Compound; Space group; Case; Method; Result
Cs4CdSc2Cl12; R-3m; -; r²SCAN; "density 3.389 g/cm³; mean distance to the nearest neighbour 2.741 Å; lattice constant a 7.350 Å; lattice constant c 36.42 Å; mean distance from the Sc site to its 6 nearest neighbours 2.514 Å"
pyrite-type SiN2; -; -1.2% [001] uniaxial strain; PET-OMat-S (machine-learned potential); "energy relative to the unstrained cell 2.249 meV/atom; uniaxial stress, positive in tension -8.123 GPa"
Nb2ZrS4Te2; P-3m1; -; rev-vdW-DF2; density of states within about 0.2 eV of the Fermi level 0.624 states/eV per atom
Zn2V3MnO8; R-3m; +1.5% biaxial strain in the (0001) plane, other dimensions held; BEEF-vdW; "density of states within about 0.4 eV of the Fermi level 0.565 states/eV per atom; spin polarisation near the Fermi level 93.03 %; largest spin moment on one atom 3.954 μB"
Ca7In3O2; Cmmm; at a pressure of 1 GPa; SCAN+rVV10; density of states within about 0.4 eV of the Fermi level 0.307 states/eV per atom
Mg3Ga2O6; R3m; -; r²SCAN+rVV10; volume 11.0 Å³/atom
Bi2Al3P3S3; Pmm2; -; r²SCAN; "density 4.021 g/cm³; mean distance to the nearest neighbour 2.395 Å; lattice constant a 4.023 Å; lattice constant b 12.80 Å; lattice constant c 5.518 Å; mean distance from the Bi site to its 4 nearest neighbours 2.731 Å"
Co6TiSi4; P-6m2; -; PBEsol; density of states within about 0.4 eV of the Fermi level 0.761 states/eV per atom